Computed values

Calculations on LaSb in P4/mmm with PET-OMat-S (machine-learned potential) (remark: without LO-TO splitting) yield a highest Γ-point phonon frequency of 93 1/cm.

With SevenNet-0 (machine-learned potential), we obtain for CdMgSe2 in P3m1 a ΔH_f of -0.94 eV per atom.

Calculations on intermetallic Zr2NbMn2 in Immm with PBEsol yield a lowest optical phonon frequency at Γ (imaginary shown as negative) of 131.7 1/cm.

With PBEsol, we obtain for BaSiO3 in P2_12_12_1 (+1.2% equibiaxial strain in (001)) a median energy of optical transitions of 10.65 eV, an E_strain of 1.590 meV per atom and a mean in-plane stress σ_∥ (positive = tensile) of 1.532 GPa.

Calculations on VCr2GaB4 in Pmmm with r²SCAN yield a density of states within about 0.2 eV of the Fermi energy of 0.447 states/eV per atom, a Hill shear modulus of 157.5 GPa, a polycrystalline Young's modulus (Hill) of 392.7 GPa, a Hill-averaged Poisson ratio of 0.246, a longitudinal sound speed in the polycrystalline material of 8.581 km/s and a transverse sound velocity v_t of the polycrystalline aggregate of 4.977 km/s.

Calculations on intermetallic La3Ru2Sn3 in C2/m with r²SCAN yield a lattice parameter a of 16.82 Å, a b-axis length of 4.827 Å, a lattice parameter c of 5.195 Å, a D_calc of 7.763 g/cm³, a ⟨d_NN⟩ of 2.839 Å and a lattice parameter β (conventional cell) of 98.48 °.

Calculations on MgNbFe2 in Fm-3m with PET-OMat-S (machine-learned potential) yield a ΔH_f of 0.12 eV per atom.

Calculations on hexagonal U3O8 (P-62m before relaxation) with PBEsol yield a maximum atom-resolved spin moment of 0.565 μB and an energy difference ΔE with respect to the Cmmm phase of -2.97 meV per atom.